the gas-phase dissociative electron attachment e⁻ + PH(NEt2)2 → P(NEt2)2 + H⁻ was studied in PBE0-D3(BJ)//ωB97X-D3(BJ) (remark: not checked against measurements), where its E_th (thermochemical, 0 K) equals 2.47 eV. interstitial H near the interface of amorphous La2O3 on amorphous SiO2 (3.0 Å into the amorphous La2O3 from interface 2, bonded to 1 La + 1 O at charge +1, bonded to 3 La at charge -1) was studied in HISS (remark: one site in one model; the H stays a proton, with its electrons on the stack's own atoms; not converged with the cell's size; its depth differs with its charge; the same calculation in HSE06 missed its lab check), where its U_eff (q = 0) equals -3.32 eV. Helium hopping between interstitial positions in Mo3Al in #223 (under 1 bar of He, as if the solution stayed dilute and no compound formed) was studied in RPBE + harmonic transition-state theory on rescaled r²SCAN geometries and vibrations (remark: not checked against measurements), where its log₁₀[Φ/(atoms m⁻¹ s⁻¹)] at 100 °C equals -56.8, its log₁₀[Φ/(atoms m⁻¹ s⁻¹)] at 400 °C equals -24.3 and its log₁₀[Φ/(atoms m⁻¹ s⁻¹)] at 800 °C equals -9.2. Within r²SCAN+rVV10, a shorted metal/Zn0.67Mg0.33O/metal structure ((0001)-oriented wurtzite film, Re(0001) electrodes) (8 cation planes thick, ordered alloy with zigzag chains of the rarer cation, hcp Re strained to fit the film, single domain) (remark: not checked against measurements) is found to have an average out-of-plane polar displacement of cations relative to anions in the bulk of 0.61 angstrom. the crystal-to-vapor transition 1/4 Cu4(O2CCF3)4 → CuC2F3O2 (molecular crystal, space group P21/c, 4 formula units per primitive cell, an ordered model of a disordered crystal) was studied in PBE0-D4//rev-vdW-DF2 (remark: the same calculation in rev-vdW-DF2 missed its lab check on differences between like compounds), where its energy of sublimation in the static-lattice approximation equals 243.6 kJ/mol and its estimated sublimation enthalpy ΔH_sub at 298 K (static ΔE_sub − 2RT) equals 238.6 kJ/mol. a Si dangling bond bonded to two Si atoms and one Ge atom near the SiO2/strained Si0.75Ge0.25(110) interface, Si0.75Ge0.25 at the in-plane lattice constant of Si (0.8 Å into the Si0.75Ge0.25 from interface 2, total charge +1, reaction: Si-H + H on an anion → bare Si + H2) was studied in HISS (remark: one path at one site in one model; the H2 is bound to the site; the reactants have a lower arrangement; the same calculation in HSE06 missed its lab check), where its energy of the initial structure minus the summed energies of a lone neutral dangling bond, a gas-phase H2 molecule and a hole at the Si0.75Ge0.25 VB maximum equals -0.42 eV. an additional S atom in a-TaN (in one cell, at the highest saddle of the easiest endless path, with nearby atoms N 1.65, Ta 2.42, Ta 2.59, Ta 2.60, Ta 2.67, Ta 2.86, Ta 3.05, Ta 3.07 Å away, without zero-point energy) was studied in PBEsol on rescaled r²SCAN geometries (remark: not checked against measurements; the glass itself settled at a saddle, which makes this unsure; a most stable site has a host atom moved to another place, and a lower one may have been missed; for H in metallic glasses such barriers are mostly above the measured ones; a learned potential made the glass), where its diffusion activation energy E_D equals 3.87 eV. Ru(cyclo[CH2CHCHCHCHCH])(CO)3 adsorbed on Al/Ru-terminated RuAl(110) was studied in rev-vdW-DF2 (remark: this method missed its lab check; a ligand is bound by another atom than usual), where its formation energy ΔE_f with respect to solid ruthenium and gaseous CH4, H2O and H2 equals 8.54 eV. gaseous Ni(CO)2(SMe2) (name: dicarbonyl(dimethyl sulfide)nickel) was studied in binary-encounter-Bethe (BEB) theory on Hartree-Fock orbitals with an ωB97M-V threshold (remark: not checked against measurements; its ionization threshold is unsure), where its electron-impact TICS at 8 eV equals 0.0577 Å², its electron-impact TICS at 10 eV equals 0.361 Å², its electron-impact TICS at 12 eV equals 0.843 Å² and its electron-impact TICS at 15 eV equals 1.77 Å². A neutral As atom on Si's site in clean Si(001)-2×1, strained by −1.5% in its plane (2.29 nm² cell) was studied in r²SCAN+rVV10 (remark: a carrier lies partly on the slab's underside), where its mean length of the As atom's bonds to the host (in the sixth atomic layer) equals 2.40 Å and its mean length of the As atom's bonds to the host (in the ninth atomic layer) equals 2.40 Å. transition state 3 of the Ge(OH)3-SiH3 + NH2O⁻ reaction in water (Ge–Si scission pathway, cluster model of SiGe) (3 further explicit waters, etchant at 1 mol/L, associative path; at this point: H transfer) was studied in ωB97M-V/SMD//B3LYP-D4, where its IAO partial charge of the central Ge equals 1.74 e and its leaving Si atom charge (IAO) equals -0.04 e. the reaction Sc(MeCp)3* → Sc(cyclo[C(CH2)CHCHCHCH])(MeCp)2* + H* on Sc/Si-terminated ScSi(010) (axes c < a < b) was studied in optB88-vdW//rev-vdW-DF2 (remark: this method puts whole depositions too far uphill; an adsorbed state has a lower form, perhaps behind a barrier; an adsorbate's ring lies on the surface, and has nearly left its metal), where its reaction energy with each species adsorbed separately equals -1.14 eV. Within DD-RSH-CAM, platinum at an interstitial site (Pt_i) in In4AsP3 in #215 (an ordered alloy) (remark: a lower state may be missing; this method missed its lab check on levels) is found to have a ZPL of the conduction-band-to-defect transition (initial charge state +1) of 0.85 eV, a Franck-Condon shift d_FC for capture of an electron by a center of charge +1 of 0.20 eV, a ⟨ħω⟩ (e⁻ capture, initial q = +1) of 27 meV, a Huang–Rhys factor S (lower bound, electron capture, q = +1) of 7.5, a classical electron capture barrier for charge state +1 of 0.52 eV and a PL peak position for radiative electron capture by the +1 charge state of 0.65 eV. Ar diffusion in bulk Rh was studied in RPBE (remark: the same calculation in r2SCAN missed its lab check), where its E_m(Ar_Rh–V_Rh) equals 2.16 eV. a Si dangling bond (backed by three N) with As in place of the Si near the interface of Si3N4 on the polar faces of GaN (5.1 Å into the amorphous Si3N4 from interface 2, the N face, (000-1), of GaN against Si3N4) was studied in TASK (remark: one site in one model; shallow levels aren't counted), where its stable charge state q at E_F = E_V (GaN) equals 0.00 e and its stable charge state at the CBM of GaN equals -2 e. Within G0W0@r²SCAN + r²SCAN relaxation energies, a scandium-for-carbon substitution (Sc_C) in Si2CN4 in #41 (remark: less sure for a partly filled d or f shell; an unsure finite-size correction; the host's gap may be too narrow; not converged with the cell's size; not checked against measurements) is found to have an ε(3+/2+) − E_v of 1.84 eV.